Calculated properties

## gas-phase reaction Fe(CO)4(PH3) → Fe(CO)4 + PH3
a collision-limit estimate on PBE0-D3(BJ) results
remark: not checked against measurements; a ground state's spin is unsure
maximum possible log10 k∞ at 200 °C, k∞ in s⁻¹: 4.8
maximum possible log10 k∞ at 300 °C, k∞ in s⁻¹: 7.3
maximum possible log10 k∞ at 400 °C, k∞ in s⁻¹: 9.0